Simulation summary

At the DFT-PBEsol level, Pt3In4 (space group R-3m, No. 166) shows a lowest zone-center optical phonon frequency (negative if imaginary) of 36.78 cm-1.
At the PET-OMat-S (machine-learned potential) level, TiIrCoGe (space group I-4m2, No. 119) (+2% [001] uniaxial strain, lateral dimensions fixed) shows a lowest zone-center optical phonon frequency (negative if imaginary) of 122.1 cm-1.